Simulation summary

Calculations on the (010) LaPTe surface (space group #62) (slab thickness = 4.0 Å) with PBEsol yield a conduction band minimum below the vacuum level of 4.16 eV. With HSE06, we obtain for a (10-10) slab of cesium indium bismuth iodide Cs2InBiI6 (space group #148) (slab thickness = 5.1 Å) an ionization potential of 5.40 eV. Calculations on a neutral Pt vacancy (site 2 of 2) in hafnium platinum selenide HfPt3Se8 (space group #164) (36 atoms per supercell, pure elements as reference) with HSE06+D3(BJ) (remark: doubtful: it includes the strain energy of another functional's geometry) yield a formation energy of 4.39 eV. Calculations on a neutral Si vacancy (3-fold site) in scandium silicide Sc3Si5 (space group #1) (32-atom supercell, Si-rich conditions) with PBEsol yield a formation energy of 1.65 eV. With PET-OMat-S (machine-learned potential), we obtain for a (0001) slab of nickel selenide Ni2Se3 (space group #167) (slab thickness = 13.0 Å) a surface formation energy of 0.09 J/m2. With SevenNet-l3i5 (machine-learned potential), we obtain for ordered BaPbHf1.5Zr0.5O6 (space group #115) a formation energy of -2.92 eV atom⁻¹. Calculations on a (11-20) slab of lanthanum ruthenium aluminum oxide La2RuAlO6 (space group #148) (slab thickness = 5.5 Å) with r2SCAN+D3(BJ)-ATM (remark: doubtful: it includes the strain energy of another functional's geometry) yield a surface formation energy of 1.24 J/m2. With PET-OMat-S (machine-learned potential), we obtain for Ca substituting for Rb in Rb2PdAgF6 (space group I4/mmm) (1 in 6) a substitutional energy of -1.71 eV.